First-principles data

| Crystal | Symmetry | System | Theory | Result | experimental value |
|---|---|---|---|---|---|
| SnSb2O6 | R3 | - | DFT-PBE | volume 16 Å³ per atom | - |
| rock-salt ScS | Fm-3m | +1.5% (110) biaxial strain, out-of-plane dimension fixed | PET-OMAD-S (machine-learned potential) | lowest optical-branch frequency at the BZ center (negative for an imaginary mode) 305.1 cm^-1 | - |
| CoPd3AgCd3 | P4mm | - | PET-OMat-S (machine-learned potential) | G_VRH 30.16 GPa; Hill-averaged Young's modulus 81.76 GPa; C11 122.3 GPa; C12 70.59 GPa; C13 86.20 GPa; C33 119.5 GPa | - |
| Gd2SiMoO8 | I-4 | under biaxial strain of -1.5% in the (001) plane | DFT-PBEsol | volume 12 Å³ per atom | - |
| GeSi3 | R3m | +3% biaxial strain in the (0001) plane, other dimensions held | DFT-PBE | calculated band-gap energy 0.5 eV | - |
| γ-Nb4N3 | - | under biaxial strain of +3% in the (100) plane | DFT-PBE | D(E) averaged from about 0.2 eV below to about 0.2 eV above EF 0.434 states/eV per atom | - |
| SiO2 | Fd-3m | uniaxial [111] strain of -2.4% | DFT-PBEsol | lattice parameter a 7.410 angstrom; crystal density 1.963 g/cm^3; average nearest-neighbor distance 1.601 angstrom; shortest Si–X distance (X in the first shell) 1.594 angstrom; maximum distance from Si to its first-shell neighbors 1.608 angstrom; average transverse strain 0.663 % | unstrained SiO2 (α-cristobalite (cubic), Fd-3m): a = 7.16 Å (high-temperature cubic form); unstrained SiO2 (β-cristobalite, Fd-3m): density 2.2 g/cm³ |
| HfVO4 | P-4m2 | - | DFT-PBEsol | heat of formation -2.8 eV per atom | - |